Computed values

- orthorhombic ScPb$_2$SbO$_6$ (space group Imm2, no. 44), under biaxial strain of -1.6% in the (100) plane: AM05 m$_e$* 0.35 mₑ
- BaSnHf2O6 (space group Pmm2): GLLB-SC m$_e$* 0.87 mₑ
- rhombohedral ordered LiTa$_{0.5}$Nb$_{0.5}$O$_3$ (space group R-3, no. 148): DFT-PBE m$_e$* 0.62 mₑ
- YScO3 (space group P2/m), -1% biaxial strain in the (001) plane: DFT (LDA) m$_e$* 1.05 mₑ
- monoclinic ordered ScTa$_{0.5}$Nb$_{0.5}$O$_4$ (space group P2, no. 3): DFT-PBEsol m$_e$* 2.00 mₑ
- orthorhombic YScGaN$_3$ (space group Imm2, no. 44), under biaxial strain of +3% in the (001) plane: DFT-PBEsol (remark: doubtful) m$_e$* 0.40 mₑ
- cubic strontium magnesium tungstate (Sr$_2$MgWO$_6$) (space group Fm-3m, no. 225), under 2 GPa pressure: DFT-PBE (remark: doubtful) m$_e$* 1.13 mₑ
- tetragonal HfSi$_5$N$_8$ (space group I-4, no. 82): DFT-PBEsol m$_e$* 0.82 mₑ
- monoclinic PbCd$_3$Se$_4$ (space group Cm, no. 8), under biaxial strain of -2.4% in the (100) plane: PW91 (remark: doubtful: the k-points may have missed a band edge, or a crossing of bands) m$_e$* 0.37 mₑ
- Sb2SSeI2 (space group Pmn21), +5.4% shear strain between [100] and [001]: PBEsol+D3 (remark: doubtful: the k-points may have missed a band edge, or a crossing of bands) m$_e$* 0.33 mₑ
- trigonal ordered Hg$_{0.25}$Zn$_{0.75}$S (space group P3m1, no. 156), under biaxial strain of +0.75% in the (0001) plane: DFT (LDA) m$_e$* 0.11 mₑ
- wurtzite cadmium(II) sulfide: DFT-PBE m$_e$* 0.12 mₑ [observed: electron mass = 0.21 m_e (average weighted mass)]
- cubic BaTiO3 (space group Pm-3m): DFT (LDA) m$_e$* 0.54 mₑ [observed: BaTiO3 (P4mm): electron mass = 6.5 m_e (n-type)]
- orthorhombic SnTiO$_3$ (space group Amm2, no. 38): DFT-PBE m$_e$* 1.11 mₑ
- CdZn3O4 (space group Amm2): DFT-PBE (remark: doubtful: the gap is so narrow that the bands may be inverted) m$_e$* 0.06 mₑ
- KNiPS4 (space group P42/mnm), +3% biaxial strain in the (001) plane, other dimensions held: DFT-r2SCAN m$_e$* 1.31 mₑ
- wurtzite AlN (space group P63mc): PBE+D3(BJ) m$_e$* 0.30 mₑ
- LiAsO2 (space group P4mm): DFT-r2SCAN m$_e$* 0.46 mₑ
- orthorhombic ordered Sn$_{0.25}$Ge$_{0.125}$Si$_{0.625}$ (space group Cmm2, no. 35): SCAN m$_e$* 0.31 mₑ
- rhombohedral tribarium tungstate (Ba$_3$WO$_6$) (space group R-3, no. 148): DFT-r2SCAN m$_e$* 1.04 mₑ
- tetragonal Li$_2$CdGeSe$_4$ (space group I-42m, no. 121): DFT-PBE m$_e$* 0.17 mₑ
- trigonal MgZn$_2$N$_2$ (space group P-3m1, no. 164): DFT-r2SCAN m$_e$* 0.11 mₑ
- tetragonal Ca$_2$SnTiO$_6$ (space group P4/mmm, no. 123): AM05+U (remark: doubtful) m$_e$* 0.72 mₑ
- trigonal ordered WS$_{0.5}$Se$_{0.5}$Te (space group P3m1, no. 156), under biaxial strain of -3% in the (0001) plane: r2SCAN+D3(BJ) m$_e$* 0.49 mₑ
- rhombohedral strontium magnesium fluoride (SrMgF$_4$) (space group R-3m, no. 166): GLLB-SC m$_e$* 0.57 mₑ
- hexagonal MgY$_2$Te$_4$ (space group P-6m2, no. 187), under biaxial strain of +2% in the (0001) plane: revPBE (remark: doubtful: the result may have an error that comes from the set-up or the analysis) m$_e$* 1.13 mₑ
- rhombohedral ordered In$_{0.2}$Ga$_{0.4}$Al$_{0.4}$N (space group R3m, no. 160), uniaxial [1-100] strain of +3%: mBJ m$_e$* 0.28 mₑ
- Ruddlesden–Popper Li$_2$SrNb$_2$O$_7$ (space group I4/mmm, no. 139), under biaxial strain of +3% in the (001) plane: vdW-DF-C09 m$_e$* 0.42 mₑ
- trigonal ordered W$_{0.5}$Mo$_{0.5}$Se$_{0.5}$S$_{0.5}$Te (space group P3m1, no. 156), uniaxial [11-20] strain of -1.6%: DFT (LDA) (remark: doubtful) m$_e$* 0.53 mₑ
- trigonal Ga$_2$AlAs$_3$ (space group P3m1, no. 156): PBEsol+D3(BJ) m$_e$* 0.06 mₑ
- trigonal ordered In$_{0.25}$Ga$_{0.25}$Al$_{0.5}$N (space group P3m1, no. 156), under biaxial strain of +2% in the (11-20) plane: optB86b-vdW m$_e$* 0.21 mₑ
- trigonal Pb$_2$MgSe$_2$Te (space group P-3m1, no. 164): DFT-PBE m$_e$* 0.22 mₑ